r2SCAN+rVV10 run on amorphous SiO₂ surface with an OH density of 4.1 nm⁻², reaction O-H* + HfCp(NMe2)3 → O-Hf(C5H5)(NMe2)2* + HNMe2 (HfCp(NMe2)3 = (cyclopentadienyl)tris(dimethylamido)hafnium) at a full inhibitor layer of butyltrihydroxysilane (bound by Si(nBu)(OH)3 + H* → SiC4H11O2* + H2O; 2.8 per nm²), less one molecule per cell,, supercell area of 1.45 nm² (remark: one patch of a glass that a learned potential made; the slab has a lower form) finished: Bader atomic charge of the O atom taking part in the reaction, at the transition state = -1.59 e, Bader atomic charge of the H atom taking part in the reaction, at the transition state = 0.47 e, Bader atomic charge of the Hf atom taking part in the reaction, at the transition state = 2.38 e, Bader atomic charge of the N atom taking part in the reaction, at the transition state = -1.19 e